- spinel cobalt orthosilicate, -1% uniaxial strain along [001]: rigid-ion Morse (force field) energy relative to the unstrained cell 0.627 meV/atom, uniaxial stress, positive in tension -2.091 GPa
- NaAuTe (space group P6_3/mmc, No. 194), -0.5% uniaxial strain along [0001]: MACE-MPA-0 (machine-learned potential) energy relative to the unstrained cell 0.052 meV/atom, uniaxial stress, positive in tension -0.118 GPa
- GaBP2 (space group R3m, No. 160), -1.5% biaxial strain in the (0001) plane: DFT (PBEsol) energy relative to the unstrained cell 5.707 meV/atom, mean in-plane stress, positive in tension -3.932 GPa
- CdTiPAs (space group R3m, No. 160), +2% biaxial strain in the (0001) plane: DFT (LDA) energy relative to the unstrained cell 5.299 meV/atom, mean in-plane stress, positive in tension 1.931 GPa
- CdGeN2 (cadmium germanium nitride) (space group P3m1, No. 156), +3% biaxial strain in the (10-10) plane, other dimensions held: MACE-MPA-0 (machine-learned potential) energy relative to the unstrained cell 22.27 meV/atom, mean in-plane stress, positive in tension 7.852 GPa
- MgZn2O3 (space group Cm, No. 8), +1.6% biaxial strain in the (001) plane, other dimensions held: PET-OMat-S (machine-learned potential) energy relative to the unstrained cell 5.575 meV/atom, mean in-plane stress, positive in tension 4.366 GPa
- Ga2TeSe (space group P3m1, No. 156), +1.6% biaxial strain in the (0001) plane, other dimensions held: r2SCAN+D3(BJ) energy relative to the unstrained cell 4.339 meV/atom, mean in-plane stress, positive in tension 1.664 GPa
- SiGe (space group Pmma, No. 51), +0.5% biaxial strain in the (001) plane: DFT (PBE) energy relative to the unstrained cell 0.422 meV/atom, mean in-plane stress, positive in tension 0.715 GPa
- delafossite-type copper tantalum nitride, +2.4% biaxial strain in the (0001) plane: DFT (PBEsol) energy relative to the unstrained cell 15.54 meV/atom, mean in-plane stress, positive in tension 8.759 GPa
- Mo2SiGe3 (space group Pm), +2% biaxial strain in the (001) plane: PET-OMat-S (machine-learned potential) energy relative to the unstrained cell 11.15 meV/atom, mean in-plane stress, positive in tension 5.561 GPa
- zinc-blende ZnSe (space group F-43m), +2.4% uniaxial strain along [110], other dimensions held: Stillinger-Weber (force field) energy relative to the unstrained cell 4.323 meV/atom, uniaxial stress, positive in tension 2.599 GPa
- V3Mn (space group Cmmm, No. 65), +2.4% uniaxial strain along [001]: PET-OMAD-S (machine-learned potential) energy relative to the unstrained cell 2.594 meV/atom, uniaxial stress, positive in tension 2.983 GPa